DFT results

With r²SCAN, we obtain for interstitial C in α-AlF3 (R-3c) a r_min(C–F), charge state q = +2 of 1.35 Å, a r_min(C–F), charge state q = +1 of 1.23 Å, a r_min(C–F), charge state q = 0 of 1.31 Å, a r_min(C–F), charge state q = -1 of 1.42 Å and a r_min(C–F), charge state q = -2 of 1.70 Å. With r²SCAN, we obtain for an O atom (bonded to 2 Ga and 1 Zn; to 1 Ga and 3 Zn without the defect; 2.73 Å from the defect) at interstitial H (charge -1; as H on metal; nearest metals Ga at 1.5 Å, Ga at 2.5 Å, Ga at 2.6 Å, Zn at 3.2 Å and Ga at 3.4 Å) in amorphous InGaZnO4 with a low mass density of 5.53 g cm⁻³ (remark: not checked against measurements; a learned potential made the glass; usually not the lowest form at this charge; includes a lasting rearrangement of the glass; without the cell's charged background, about 0.2 eV higher per unit of positive charge; with the core hole its sign may differ) an initial-state ΔBE(O 1s) vs. the O mean in the defect-free film of 0.11 eV and an initial-state oxygen 1s core-electron binding energy minus that of the same atom without the defect of 0.06 eV. Calculations on the etch step *AlCl + *OH + HF(g) + HF(g) → *AlCl-F + HF(g) + H2O(g) (HF turning OH into H2O, with a second HF as the proton's relay) on chlorinated α-Al2O3(0001) surface with 5.1 terminal Cl/nm² and 5.1 bridging OH/nm² (1.37 nm² cell) with r2SCAN+rVV10 yield a length of the newly formed Al–F bond in the product of 1.81 Å. Calculations on coherently strained Fe on Au(110) with RPBE (remark: the same calculation in r2SCAN+rVV10 missed its lab check on wetting; includes a change of the substrate itself; a form with a torn or sheared substrate is lower) yield a film growth energy per atom for ML 1 with unstrained bulk metal as the reference (negative sign = wetting) of 0.93 eV, a Δγ for the first monolayer, bulk-metal reference of 1.20 J/m², an energy released per atom on forming the first monolayer from free gas-phase atoms (positive if exothermic) of 3.34 eV and an energy per atom to bury the first monolayer beneath the top substrate layer of -0.29 eV. Calculations on the reaction Si2H6* → SiH3SiH2* + H* on Mo(110) precovered with 2.9 (CH3)3CN per nm² (1.75 nm² cell) with r2SCAN+rVV10//rev-vdW-DF2 (remark: not checked against measurements; it may split as it lands; an adsorbed state may be short-lived) yield an energy of reaction with all species adsorbed separately of -3.10 eV. Calculations on a surface Si atom (bonded to H and 2 Si, and to O of the adsorbate; level with the adsorbate-free surface's top heavy atom) beside reacted SOCl2 (split into ClOS (on Si) and Cl (on Si)) on 2×1-reconstructed Si(100) slab with both atoms of every dimer singly H-terminated (coverage 0.85 per nm²) with r2SCAN+rVV10 (remark: other products may be lower) yield a r(Si-H) of 1.49 Å, a shortest Si–Si bond length of 2.33 Å, a longest Si–Si bond length of 2.35 Å and a distance from surface Si to the bonded O atom of the adsorbate of 1.69 Å. With HSE06 at r2SCAN's lattice, we obtain for the N_O-P_Si associate in alpha-quartz silica (P3221, #154) (charge 0, C1 symmetry, local vibrational mode: the 2nd highest of 3, mostly of atoms other than the defect's N and P, in a phonon gap) (remark: its lab check passed, but had no case like this) a harmonic wavenumber of 1038 1/cm. With PBE0-D3(BJ)//ωB97X-D3(BJ), we obtain for the vapor-phase conversion of Ni(PF3)3 into Ni(SiH2Cl)Cl(PF3)3 via SiH2Cl2 oxidative addition (remark: the same calculation in ωB97M-V missed its lab check on transition metals' reaction enthalpies; a species has a lower, rearranged form) a ΔH_rxn at 298 K of 5.1 kJ mol⁻¹.